Calculations on Cd_Ag (site 1 of 2) in tetragonal intermetallic Ag3Sn [I4/mmm] (site fraction 1/24) with TM (remark: doubtful: it includes the strain energy of another functional's geometry) yield a substitution energy of 0.20 eV.

With r2SCAN, we obtain for triclinic intermetallic ZnIn4Ga5 [P1] a density of states within about 0.4 eV of the Fermi level of 0.376 states/eV per atom.

With vdW-DF2, we obtain for H_i (q = 0) in tetragonal intermetallic Y3Al2 [P4/mbm] (simulation box of 30 atoms) a density of states within about 0.4 eV of the Fermi level of 1.191 states/eV per atom.

With GW (G0W0@HSE06), we obtain for orthorhombic ordered Hf0.5Ti0.5O2 [Pnc2] a calculated widest gap near the Fermi level of 5.436 eV and a calculated gap between filled and empty levels of 5.436 eV. As measured, Hf0.5Ti0.5O2 (orthorhombic, Pbcn) has an optical gap of 3.42 eV (film, annealed, indirect allowed transition, XPS Hf:Ti 0.38:0.62, optical absorption).

With r2SCAN+D3(BJ)-ATM, we obtain for V_La (q = 0) in a sheet of LaHI2 (64-atom cell, chemical potentials of the pure elements) (remark: doubtful: it includes the strain energy of another functional's geometry) a defect formation energy of 10.45 eV.

Calculations on Ni_Ti (q = 0) in G-phase Ti6Ni7Al16 (simulation box of 29 atoms) with v2-sregTM yield a density of states within about 0.4 eV of the Fermi level of 0.503 states/eV per atom.

With r2SCAN+rVV10, we obtain for rhombohedral intermetallic BaNiCu2 [R3m] a density of states within about 0.4 eV of the Fermi level of 0.558 states/eV per atom.

With PBEsol, we obtain for Fe_Pt in orthorhombic intermetallic Mn3PtNi4 [Cmmm] (site fraction 1/4) a density of states within about 0.4 eV of the Fermi level of 1.015 states/eV per atom, a spin polarisation near the Fermi level of 16.72 %, a net spin moment of the cell of 53.8 μB and a largest spin moment on one atom of 3.397 μB.

Calculations on a (110) slab of tetragonal intermetallic MgGa2 [I4/mmm] (film thickness 10.7 Å) with PET-OMat-S (machine-learned potential) yield a surface energy of 0.52 J/m2.

With PBEsol+D3(BJ), we obtain for hexagonal Na3Ba3AsSb2 [P-62m] a calculated band gap of 0.62 eV.

With r2SCAN, we obtain for Zr_Gd (3-fold site) in monoclinic Gd3CI3 [P21/m] (site fraction 1/12) (remark: doubtful) a density of states within about 0.4 eV of the Fermi level of 0.305 states/eV per atom.

Calculations on Si_P (10-fold site) in monoclinic ordered Cs1.5Rb0.5CuP [Pm] (site fraction 1/8) with LDA (remark: doubtful) yield a calculated widest gap near the Fermi level of 0.494 eV.

With LDA, we obtain for Mg2NiO3 [P-3m1] a largest spin moment on one atom of 1.502 μB.

Calculations on the (11-20) surface of CrTiSiN [R3m] (8.7 Å film) with HSE06 yield a density of states within about 0.2 eV of the Fermi level of 0.302 states/eV per atom, a spin polarisation near the Fermi level of -3.56 % and a largest spin moment on one atom of 2.997 μB.

With optB88-vdW, we obtain for a neutral Al-on-Mg antisite in Mg3Y3PtCuAl [P3] (27-atom cell, from the pure elements) (remark: doubtful: it includes the strain energy of another functional's geometry) a defect formation energy of -0.62 eV.

Calculations on a (110) slab of tetragonal intermetallic Ba2MgAu [P4/mmm] (film thickness 8.5 Å) with PBEsol yield a work function of 2.50 eV.

Calculations on I_Br in a sheet of C3NH5Br (site fraction 1/4) with GAM (remark: doubtful) yield an ionization energy of 6.28 eV.

With TM, we obtain for Se_As (site 5 of 8) in monoclinic ordered In0.125Ga0.375Al0.5As [Cm] (site fraction 1/24) (remark: doubtful: it includes the strain energy of another functional's geometry) a substitution energy of 0.52 eV.

With PBEsol, we obtain for a (10-10) slab of trigonal strontium magnesium sulfide Sr2MgS3 [P-3m1] (film thickness 3.5 Å) an ionization energy of 3.66 eV.

With r2SCAN+rVV10, we obtain for a sheet of RhPCl2 [P3m1] (2 layers) a calculated smallest direct gap of 1.745 eV.

With HSE06, we obtain for the (001) surface of YScN2 [I41/amd] (9.3 Å film) a calculated band gap of 1.15 eV.

Calculations on triclinic intermetallic Pt2Au4GaSn5 [P1] (distant dopant pair) with HSE06 (remark: doubtful: it includes the strain energy of another functional's geometry) yield an interaction energy of the pair (negative for attraction) of -0.005 eV.

Calculations on the (110) surface of CsInBr3 [Fm-3m] (12.1 Å film) with HISS yield an ionization energy of 5.98 eV.

Calculations on Mg_Zn (6-fold site) in cubic titanium zinc nitride Ti3Zn3N [Fd-3m] (site fraction 1/12) with r2SCAN+rVV10 yield a density of states within about 0.4 eV of the Fermi level of 0.692 states/eV per atom.

Calculations on a (11-20) slab of rhombohedral CuO2Br [R-3m] (film thickness 9.4 Å) with HSE06 yield a net moment of 0.31 μB/atom.

With r2SCAN, we obtain for Cu_Zn in tetragonal ordered Cd0.5Zn0.5O [I-42d] (site fraction 1/8) a lattice constant a of 4.834 Å, a lattice constant c of 9.454 Å, a mean distance from the doped site to its 4 nearest neighbours of 1.963 Å and a change in volume per atom of -0.114 %.

With HSE06, we obtain for Ag substituting for Mg (next to 1 Bi, 1 In and 10 Mg) in Mg14InBi [P-6m2] (1 in 42) a substitution energy of -0.28 eV.

Calculations on P_Al (q = 0) (site 2 of 2) in monoclinic indium gallium aluminum phosphide In3GaAl2P6 [Cm] (36-atom cell, chemical potentials of the pure elements) with r2SCAN+D3(BJ)-ATM yield a defect formation energy of 3.37 eV.

Calculations on Cl_O (site 3 of 3) in rhombohedral copper indium oxide CuInO3 [R3m] (site fraction 1/21) with r2SCAN+D3(BJ) (remark: doubtful: it includes the strain energy of another functional's geometry) yield a substitution energy of 1.58 eV.

Calculations on a (11-20) slab of trigonal magnesium copper arsenide MgCuAs [P3m1] (film thickness 6.2 Å) with r2SCAN+D3(BJ) yield a surface energy of 0.94 J/m2.

Calculations on Pt_Ag (site 3 of 3) in monoclinic silver phosphide Ag3P11 [Cm] (site fraction 1/6) with r2SCAN yield a lattice constant a of 13.04 Å, a lattice constant b of 7.514 Å, a lattice constant c of 6.556 Å, a mean distance from the doped site to its 4 nearest neighbours of 2.357 Å and a change in volume per atom of -2.627 %.

With r2SCAN, we obtain for monoclinic hafnium titanium silicide HfTi2Si3 [C2] a volume of 15.5 Å³/atom.